Calculated properties

- Sc6ZnIn (P4/mmm), neutral B interstitial, 32-atom cell: DFT (PBEsol) (remark: doubtful: the cell, or its vacuum, may be too small for this result) density of states within about 0.4 eV of the Fermi energy 1.256 states/eV per atom
- Ge1 Y2 (#157), neutral Ge vacancy (VGe) (site 2 of 2), supercell of 27 atoms: HISS density of states within about 0.4 eV of the Fermi energy 0.841 states/eV per atom
- Ag4 Mg1 Y3 (#123), Cu dopant on an Ag site (CuAg), sublattice concentration 1/16: r2SCAN+SOC density of states within about 0.4 eV of the Fermi energy 0.675 states/eV per atom
- Cu1 La2 O4 (#64), Al dopant on a Cu site (AlCu), sublattice concentration 1/4: hybrid DFT (HSE06) density of states within about 0.4 eV of the Fermi energy 0.040 states/eV per atom
- La2Zn6Ge3 (P-62m): BEEF-vdW density of states within about 0.4 eV of the Fermi energy 0.198 states/eV per atom
- PdCu4In (F-43m), neutral H interstitial, 24-atom cell: hybrid DFT (HSE06) density of states within about 0.4 eV of the Fermi energy 0.245 states/eV per atom
- Ag1 Cu2 (#227), neutral Cu antisite on the Ag site (CuAg), supercell of 48 atoms: DFT (PBEsol) density of states within about 0.4 eV of the Fermi energy 0.299 states/eV per atom
- 3R-TaSe$_{2}$, In dopant on a Ta site (InTa), 25% In-doped: MS2 density of states within about 0.4 eV of the Fermi energy 0.364 states/eV per atom
- Ta4Mo3 (R-3m), Ti substituting for Ta (site 1 of 2), 1 in 16: OFR2 density of states within about 0.4 eV of the Fermi energy 0.847 states/eV per atom
- Fe2Pt3 (Fdd2), neutral Pt vacancy (site 2 of 2), 30-atom cell: EV93 density of states within about 0.4 eV of the Fermi energy 0.792 states/eV per atom, spin polarization P close to the Fermi level -54.79 %, total magnetic moment per cell 43.96 μB, largest local magnetic moment (spin contribution) 3.178 μB
- Co1 Ru1 Si2 Ti2 (#31): HISS density of states within about 0.4 eV of the Fermi energy 0.405 states/eV per atom
- melilite-type Eu$_{2}$MgSi$_{2}$O$_{7}$: hybrid DFT (HSE06) density of states within about 0.4 eV of the Fermi energy 0.000 states/eV per atom, largest local magnetic moment (spin contribution) 6.887 μB
- ScTi2Ru3 (P4/mmm), neutral Sc vacancy, 54-atom cell: DFT (r2SCAN) (remark: doubtful) density of states within about 0.4 eV of the Fermi energy 0.427 states/eV per atom
- Al1 Au3 Ca2 Zn4 (#115): DFT (PBEsol) density of states within about 0.4 eV of the Fermi energy 0.423 states/eV per atom
- Fe7NiB4 (Amm2), neutral Fe vacancy (site 2 of 5), 36-atom cell: DFT (LDA) density of states within about 0.4 eV of the Fermi energy 0.850 states/eV per atom, spin polarization P close to the Fermi level -17.82 %, total magnetic moment per cell 36.17 μB, largest local magnetic moment (spin contribution) 2.057 μB
- Y4RuPt3 (P4/mmm), neutral Ru-on-Y antisite (14-fold site), 32-atom cell: DFT (PBEsol) density of states within about 0.4 eV of the Fermi energy 0.647 states/eV per atom
- NiAgAl2 (P4/mmm): rev-vdW-DF2 density of states within about 0.4 eV of the Fermi energy 0.272 states/eV per atom
- Nb1 P1 Rh1 (#62), neutral Nb vacancy (VNb), supercell of 24 atoms: DFT (r2SCAN) density of states within about 0.4 eV of the Fermi energy 0.474 states/eV per atom
- Ca2 Pt1 Rh3 (#166): DFT (PBEsol) density of states within about 0.4 eV of the Fermi energy 0.848 states/eV per atom
- Ti3Ru4Al (Pmmm), Fe substituting for Ru (next to 4 Al and 4 Ti), 1 in 16: hybrid DFT (HSE06) density of states within about 0.4 eV of the Fermi energy 0.289 states/eV per atom
- Ag2 Au6 Zn3 (#12): vdW-DF2 density of states within about 0.4 eV of the Fermi energy 0.260 states/eV per atom
- Nb5 S4 (#87), P dopant on a S site (PS), sublattice concentration 1/12: DFT (PBEsol) density of states within about 0.4 eV of the Fermi energy 0.486 states/eV per atom
- O2 Rb1 Yb1 (#166), N dopant on an O site (NO), sublattice concentration 1/14: hybrid DFT (HSE06) density of states within about 0.4 eV of the Fermi energy 0.484 states/eV per atom
- Ta2WMoN4 (P3m1), neutral Ta vacancy (site 2 of 2), 32-atom cell: r2SCAN+rVV10 density of states within about 0.4 eV of the Fermi energy 0.211 states/eV per atom
- Bi3 Pt2 Te1 (#147), Mo dopant on a Bi site (MoBi), sublattice concentration 1/18: DFT (LDA) density of states within about 0.4 eV of the Fermi energy 0.502 states/eV per atom
- C2 Hf3 N2 Zr1 (#160), neutral C vacancy (VC) (next to 6 Hf), supercell of 32 atoms: hybrid DFT (HSE06) density of states within about 0.4 eV of the Fermi energy 0.205 states/eV per atom
- cubic Nb$_{3}$Sn, Mo dopant on a Nb site (MoNb), sublattice concentration 1/24: OFR2 density of states within about 0.4 eV of the Fermi energy 1.129 states/eV per atom
- TiPtTe4 (P-3m1): DFT (r2SCAN) density of states within about 0.4 eV of the Fermi energy 0.469 states/eV per atom
- Ag6 Sn5 (#15), neutral interstitial Ag ($\mathrm{Ag_{i}}$), supercell of 44 atoms: DFT (PBEsol) density of states within about 0.4 eV of the Fermi energy 0.359 states/eV per atom
- Ta4VMoC4 (P-1), neutral C vacancy (next to 1 Mo, 3 Ta and 2 V), 30-atom cell: DFT (r2SCAN) density of states within about 0.4 eV of the Fermi energy 0.423 states/eV per atom
- MgZr6Sn (P-6m2), neutral Zr vacancy (site 1 of 2), 24-atom cell: hybrid DFT (HSE06) density of states within about 0.4 eV of the Fermi energy 0.725 states/eV per atom
- Y3Cu7Zn2 (C2/m), neutral Y vacancy (16-fold site), 36-atom cell: DFT (r2SCAN) density of states within about 0.4 eV of the Fermi energy 0.534 states/eV per atom